Computed values

- ZrPdSi2 (space group Pmn21, No. 31): LAK DOS near E_F (about ±0.4 eV) 0.290 states/eV per atom
- ThBi3 (space group Pm-3m, No. 221): DFT (r2SCAN) DOS near E_F (about ±0.4 eV) 0.481 states/eV per atom
- IrCoSi2 (space group Pmc21): DFT-PBEsol DOS near E_F (about ±0.4 eV) 0.417 states/eV per atom
- AgAuTl2O4 (space group P-6m2): AM05 (remark: doubtful) DOS near E_F (about ±0.4 eV) 0.166 states/eV per atom